First-principles data

We ran sX-LDA on the (11-20) surface of LiN3 [R-3m] (8.1 Å film) and found that its EA is 2.36 eV. We ran DFT (r2SCAN) on the Zn5S4Se (100) surface [I-4m2] (5.7 Å film) and found that its EA is 3.40 eV. We ran sX-LDA on a sheet of CuAsO2 [P-1] (3 layers) and found that its EA is 3.17 eV. We ran DFT (r2SCAN) on the (010) surface of Mg2Ta2O7 [P-1] (15.4 Å film) and found that its EA is 2.59 eV. We ran HSE12 on the Ag2Cr2SiS6 (010) surface [C2/m] (5.1 Å film) (remark: not the ground state) and found that its EA is 4.69 eV. We ran DFT (PBEsol) on the RbGaPH (11-20) surface [P3m1] (3.9 Å film) and found that its EA is 1.53 eV. We ran hybrid DFT (HSE06) on the CaPuO4 (11-20) surface [R-3m] (3.8 Å film) and found that its EA is 3.60 eV. When the InAl2N3 (010) surface [Cc] (9.7 Å film) is calculated with SG4, the EA is 3.66 eV. When the (001) surface of LiCdBO3 [P-1] (11.0 Å film) is calculated with rVV10, the EA is 3.51 eV. When the Hg2Zn3S4Se (100) surface [I-4m2] (3.9 Å film) is calculated with DFT (PBEsol), the EA is 3.90 eV. We ran DFT (r2SCAN) on a sheet of PbSnS2 [P21/c] (3 layers) and found that its EA is 3.01 eV. We ran HISS+SOC on a (010) film of MgHgS2 (about 9 Å thick (on the ordered crystal's own axes)) and found that its EA is 3.89 eV. We ran DFT (LDA) on a sheet of CuC3NH4I [P-1] (1 layer) and found that its EA is 3.74 eV. We ran HISS on the MgCN2 (010) surface [Pnma] (6.5 Å film) and found that its EA is 1.39 eV. When the ScInN2 (010) surface [Pmc21] (18.3 Å film) is calculated with DFT (r2SCAN), the EA is 3.81 eV. We ran vdW-DF3-opt1 on the K2Ti2O5 (010) surface [C2/m] (7.5 Å film) and found that its EA is 1.93 eV. We ran HISS on a (11-20) film of KZnP (about 10 Å thick (on the ordered crystal's own axes), with Na for the outermost K) and found that its EA is 2.23 eV. We ran DFT (PBEsol) on the (110) surface of MgHgSe2 [I-42d] (8.5 Å film) and found that its EA is 4.36 eV. When a (11-20) film of SrHgO2 (about 12 Å thick, with Zn for the outermost Hg) is calculated with DFT (r2SCAN), the EA is 1.90 eV. When the (100) surface of SrTiN2 [P4/nmm] (5.8 Å film) is calculated with DFT (r2SCAN), the EA is 1.61 eV. When the (11-20) surface of AgAlSe2 [P3m1] (7.4 Å film) is calculated with hybrid DFT (HSE06), the EA is 3.33 eV. We ran EV93 on the (100) surface of In4AlAs2Sb3 [Imm2] (6.6 Å film) and found that its EA is 4.05 eV. When the Cu2HgGeSe2Te2 (110) surface [Fmm2] (6.0 Å film) is calculated with hybrid DFT (HSE06), the EA is 4.43 eV. We ran HSEsol on the (010) surface of Sc5GaN6 [C2/m] (14.1 Å film) and found that its EA is 2.40 eV.